DFT results

With r2SCAN, we obtain for orthorhombic WMoRhPt (space group Pmmm) an elastic stiffness constant C11 of 434 GPa, an elastic stiffness constant C12 of 286 GPa, an elastic stiffness constant C13 of 203 GPa, an elastic stiffness constant C22 of 439 GPa, an elastic stiffness constant C23 of 201 GPa and an elastic stiffness constant C33 of 513 GPa.
With r2SCAN+rVV10, we obtain for C2H3F2NO (space group P21/c) an elastic stiffness constant C44 of 16.7 GPa, an elastic stiffness constant C55 of 8.5 GPa, an elastic stiffness constant C66 of 9.4 GPa, an elastic stiffness constant C15 of -2.9 GPa, an elastic stiffness constant C25 of -2.2 GPa and an elastic stiffness constant C35 of -0.1 GPa.